According to DD-r2SCANH, CsLi2F3 (I4/mmm) has a calculated band gap Eg of 12.35 eV.

At the HSE06 hybrid DFT level, germanium (Cmcm) shows a calculated band gap Eg of 0.35 eV.

According to HSE06 hybrid DFT, Sr3CaRh4Sn4 (I4mm) has a calculated band gap Eg of 0.00 eV.

According to HSE06 hybrid DFT, TiTaW6 (Amm2) has a calculated band gap Eg of 0.00 eV.